Simulation summary

At the r2SCAN level, CuWSi$_{2}$ (#4) shows a volume per atom of 13.5 Å^3/atom. At the r2SCAN+rVV10 level, Au$_{5}$MoP$_{4}$ (#2) shows a volume per atom of 16.7 Å^3/atom. According to r2SCAN, Fe$_{2}$ScSmSi$_{2}$ (#129) (no spin) has an E$_{form}$ of -0.50 eV atom⁻¹. According to r2SCAN+U, IrNiSbO$_{6}$ (#102) has a ρ of 7.97 g cm⁻³ and an energy relative to the most stable decomposition products of 34 meV per atom.